First-principles data

KIr2As2 (I4/mmm) / r²SCAN / formation energy -0.5 eV atom⁻¹
TlGeTaO5 (C2/c) / r²SCAN / formation energy -2.2 eV atom⁻¹
GaB4N4 (P-6m2) / r²SCAN+rVV10 / minimum ħω_p over polarizations 0.12 eV / plasma frequency anisotropy ωp,mid/ωp,max along the principal axes 1 / solar absorptance αs (flat surface) 42 % / visible light transmittance of a film 10 nm thick 90 % / localised surface plasmon Q factor (−ε1/ε2) for 1550 nm light 2.27 / R(1550 nm) 63 %
WAlC2 (P63/mmc) / r²SCAN / mean atomic volume 10 Å³/atom
nickel chromate (NiCrO4) (Cmcm), double counting: following, bands: r2scan, kelvin: 600, wavelength: 633 / r²SCAN+DMFT at 600 K with no U on the anions / paramagnetic-phase gap from DMFT optics 2.0 eV / absorption coefficient at a wavelength of 633 nm from dynamical mean-field theory 0.0 per μm
Hf2ZrN (Cmmm) / Eliashberg theory (on r²SCAN's linear response, with PBEsol's spin-orbit correction) / electronic heat capacity coefficient calculated with r2SCAN, after any correction for spin-orbit interaction 4.77 mJ/(mol K²) / anisotropic Eliashberg Tc with the r2SCAN functional (incl. SOC correction, if any) 0.0 K / electron-phonon coupling strength from r²SCAN with any correction for spin-orbit interaction 0.29 / superconducting critical temperature Tc (isotropic Migdal–Eliashberg, r2SCAN, with any spin–orbit coupling correction) 0.0 K / electron–phonon coupling constant times mean square phonon energy 259 meV² / Allen-Dynes logarithmic average frequency ωln (r2SCAN, any SOC correction included) 20.4 meV
(113)-oriented Cr2BeSiB2 surface (Amm2), no spin / r²SCAN / specific surface energy 2.9 J m-2
InGa5N6 (Pmc21), temperature: 300, bands: hse06, carriers: holes, doping: 19 / AMSET (r²SCAN's bands fitted to HSE06's, with spin-orbit coupling) / Seebeck coefficient calculated with AMSET at 300 K and a hole concentration of 10¹⁹ cm⁻³ 392 μV K⁻¹ / (S²σ)_max for hole doping (AMSET, T = 300 K) 28.4 μW/(cm K²) / (S²σ)_max for hole doping along the highest-PF axis (AMSET, T = 300 K) 36.8 μW/(cm K²) / AMSET peak σS² along the most favorable axis divided by σS² along the least favorable axis at equal p-type doping and 300 K 1.8 / maximum p-type thermoelectric figure of merit at 300 K (assumed κL) 0.55
TlPbZrTaO6 (Aem2), element: Zr / r²SCAN, harmonic / minimum optical phonon frequency at q = 0 (r2SCAN, imaginary given as negative) 17 cm-1 / r2SCAN wavenumber of the highest optical mode at Γ excluding the non-analytical term 847 cm-1 / softest cell-doubling zone-boundary phonon in r2SCAN (imaginary frequencies given as negative) 19 cm-1 / most negative vibrational frequency with the r2SCAN meta-GGA (0 if all frequencies are real) 0 cm-1 / highest phonon frequency calculated with r2SCAN 847 cm-1 / first moment of the normalized r2SCAN phonon density of states 277 cm-1
Cs6PdGe2S8 (P-1) / HSE06 / calculated direct gap Eg^dir 3.00 eV / calculated band-gap energy (incl. SOC) 2.94 eV
LaZn2 (Imma) / r²SCAN / magnetic moment 0.0 μ_B/atom
Be3WN4 (P-43m) / HSE06 / magnetic moment 0.0 μ_B/atom
trirutile-type nickel tantalate / HSE06, on the structure from r²SCAN+U, of the electrons alone, at long wavelengths / refractive index 2.194 / birefringence 0.100
NaW2N3 (P63/mmc) / r²SCAN / magnetic moment 0.0 μ_B/atom
Ga2GeTe (I-42d), start: r²SCAN, carriers: holes / G0W0@r²SCAN, with spin-orbit coupling where it matters, averaged at 300 K, over all directions / ⟨mh*⟩ (G₀W₀) 0.32 m₀
Rb3Au2Br (I4/mmm) / PBEsol, with HSE06's band energies / ab-plane hole mobility μh for tetragonal, trigonal or hexagonal symmetry 8 cm² V⁻¹ s⁻¹
SrCoRhO4 (Pnma) / r²SCAN / ρ 6.91 g/cc / ΔE vs. competing phases 70 meV/atom / E_coh per atom 5.01 eV atom⁻¹
SiC3 (Pnnm) / r²SCAN+rVV10 / formation energy 0.1 eV atom⁻¹
(40-1)-oriented ScAsTe3 surface (C2/m) / r²SCAN+rVV10 / specific surface energy 0.3 J m-2
ordered ZnIn1.5Ga0.5O4 (R-3m), temperature: 300, bands: hse06, carriers: electrons, doping: 19 / phonons at Γ and the response to a field (r²SCAN) / AMSET input static dielectric constant ε0 11.3 / ħω_po 65 meV
GeMo4Se8 (F-43m) / r²SCAN+rVV10 / magnetic moment 0.0 μ_B/atom
Ti4C3O (R-3m) / r²SCAN / ρ 5.00 g/cc / ΔE vs. competing phases 31 meV/atom / E_coh per atom 7.02 eV atom⁻¹ / N(EF) 0.34 per eV per atom
TaCo4Ga3 (P4/mmm) / r²SCAN / mean atomic volume 12 Å³/atom
CaMnO3 (Pnma) / r²SCAN / magnetic moment 0.0 μ_B/atom